First-principles data

At the DFT (r2SCAN) level, W2CaSrO8 in I-4 shows a computed least direct gap of 4.76 eV.
At the DFT (r2SCAN) level, Zn2Sc5Sb in Cmcm (remark: the magnetic order is undecided) shows a net moment of 0.19 μB per atom.